Simulation summary

Crystal, System, Functional, Remark, C_Q(¹⁷O) [MHz], Quadrupole asymmetry parameter η
reduced-density amorphous InGaZnO4 (ρ = 4.75 g cm⁻³), "O atom (bonded to 2 In and 1 Zn at 1.95 to 2.09 Å), quenched structure 4, no defects", DFT (r2SCAN), such values missed their lab check; a learned potential made the glass, 5.48, 0.55